Simulation summary

At the DD-PBE0 on HSE06 geometries level, Cu on Zn's site next to a vacancy of Zn in wurtzite ZnO in P63mc (charge -1, spin 1, about Cs symmetry, nucleus: Zn with 4 O at 1.95 to 2.03 Å, 3.22 Å from the atom with the most spin, mean of 2 alike) (remark: the isotropic part lacks core polarization) shows a ⁶⁷Zn Fermi contact parameter a of -2.65 MHz and a ⁶⁷Zn anisotropic hyperfine constant b (A∥ = a + 2b) of -0.44 MHz.

According to DD-PBE0 on HSE06 geometries, a gallium–oxygen divacancy (V(Ga)–V(O)) in InGaZnO4 in P2/m (Ga and Zn ordered in rows, charge 0, spin 1/2, on the O site with 2 Ga and 2 Zn at a mean 1.99 Å, about C1 symmetry, nucleus: Zn with 4 O at 1.91 to 2.00 Å, 2.34 Å from the atom with the most spin) (remark: the isotropic part lacks core polarization) has a ⁶⁷Zn Fermi contact parameter a of -23.8 MHz and a ⁶⁷Zn anisotropic hyperfine constant b (A∥ = a + 2b) of 2.90 MHz.

According to PBEsol on HSE06 geometries, Zn on Si's site next to Zn on Si's site in diamond cubic Si in Fd-3m (charge 0, spin 1, about D3d symmetry, nucleus: Zn with 3 Si at 2.38 Å and 1 Zn at 2.80 Å, part of the defect, 2.38 Å from the atom with the most spin, mean of 2 alike) (remark: the ground state is unsure; probably depends on the cell's size; the isotropic part lacks core polarization) has a ⁶⁷Zn Fermi contact parameter a of -5.00 MHz and a ⁶⁷Zn anisotropic hyperfine constant b (A∥ = a + 2b) of -2.48 MHz.